DFT results

compound  system  theory  computed largest gap near EF [eV]  computed energy of the lowest unoccupied state relative to the highest occupied state [eV]
AuAlClBr₃  substitutional iodine impurity at the bromine site (I_{Br}) (site 2 of 3) in a sheet, 1-in-18 replacement  HSEsol  4.431  4.431